Calculated properties

| Formula | Symmetry | Case | Method | Remark | Result |
|---|---|---|---|---|---|
| amorphous HfOF<sub>2</sub> | - | top Hf atom (originally bonded to 6 F) carrying 4 acac (the surface has 4 F fewer), cell area 1.39 nm² | r2SCAN+rVV10 | a state may be metastable; crowded by its periodic images; one site of one small amorphous model | Bader charge q of the hafnium atom 2.85 e; total Bader charge on the ligands -2.58 e; outward displacement Δz of the hafnium atom 0.73 Å; shortest bond distance from the Hf atom to the surface 2.12 Å; number of bonds still linking the Hf atom to the surface 2 |
| GaAl3P4 | P-43m | Hf on Al's site, an ordered alloy | r2SCAN | - | Bader charge on Hf for defect charge state q = +1 1.95 e |